Computed values

Formula; Space group; System; Theory; Result
HfW2O8; P-3m1, No. 164; -; mBEEF; calculated direct band gap 4.150 eV
InGaAl2P4; Amm2, No. 38; -; HSE06 hybrid DFT; calculated direct band gap 2.244 eV
Y2AlInO6; Cm, No. 8; -2% (100) biaxial strain; vdW-DF2; calculated direct band gap 3.011 eV
Cd3Zn3SeTe5; P3m1, No. 156; [0001] axis strained uniaxially by +2%; HSE06 hybrid DFT; "calculated direct band gap 1.088 eV; strain-induced change in total energy 2.727 meV per atom; applied uniaxial stress (σ > 0 for tension) 1.414 GPa"